| crystal | case | method | remark | incremental reaction energy per molecule from 0 to 0.7 molecules per nm² [eV] | incremental reaction energy per molecule from 0.7 to 1.4 molecules per nm² [eV] | incremental reaction energy per molecule from 1.4 to 2.1 molecules per nm² [eV] | incremental reaction energy per molecule from 2.1 to 2.8 molecules per nm² [eV] | incremental reaction energy per molecule from 2.8 to 3.4 molecules per nm² [eV] | incremental reaction energy per molecule from 3.4 to 4.1 molecules per nm² [eV] |
|---|---|---|---|---|---|---|---|---|---|
| model SiOCH: methylated a-SiO2, 2.8 Si-CH3 nm⁻², 1.4 OH nm⁻² | inhibitor layer of aniline (bound by aniline → C6H6N* + H*, opening a bond of the surface), 1.45 nm² cell | rev-vdW-DF2//r²SCAN+rVV10 | r2SCAN+rVV10 missed its lab check on layers' densities and losses; one patch of a glass that a learned potential made; sensitive to the site; the slab may have a lower form; this layer may not form | -0.88 | -0.62 | -0.34 | -0.20 | -0.29 | -0.13 |